First-principles data

Q: What does HSE06 ΔSCF on r2SCAN+rVV10 geometries give for a Cl atom (in Cl5W; bonded to W; Cl-W 2.32 Å; one of 2 alike) of reacted WCl6 (split into Cl5W (on Hf and O) and Cl (on Hf)) on hydroxylated monoclinic HfO2(-111), with 2.3 terminal OH and 2.3 bridging OH per nm² (coverage 0.76 per nm²) (remark: its lab check passed, but had no case like this; other products may be lower; less sure, as electrons probably drifted into a level that the hole pulls down)?
A: The core-level Cl 2p3/2 binding energy (from the vacuum level of the adsorbate-free surface, calibrated to one measured line) is 203.90 eV.